Computed values

| Formula | Case | Theory | Remark | NQCC C_Q for ¹⁷O [MHz] |
|---|---|---|---|---|
| amorphous InGaZnO4 | O atom (bonded to 1 In and 2 Ga; 3.72 Å from the defect) at an O vacancy (charge 0; the missing O was bonded to 1 In, 2 Ga and 1 Zn; nearest metals In at 1.6 Å, Zn at 2.0 Å, Ga at 2.3 Å, Ga at 2.5 Å and Ga at 2.8 Å) | LAK on r²SCAN geometries | such values missed their lab check; a learned potential made the glass | 5.66 |